According to r²SCAN on r²SCAN+rVV10 geometries, intact adsorbed MoO2Cl2 on clean (100)-oriented TiN surface (adsorbed at a surface density of 0.86 × 10¹⁴ per cm²) has a work function with the adsorbate of 4.08 eV.
According to r²SCAN on r²SCAN+rVV10 geometries, the 180° domain boundary on (10-10) in wurtzite Al0.500Mg0.250Hf0.250N (IDB* zigzag inversion boundary, a single random decoration of 216 lattice sites) (remark: not checked against measurements) has a wall energy of 157 mJ/m² and a mean barrier for the wall to move one step, held flat of 225 mJ/m².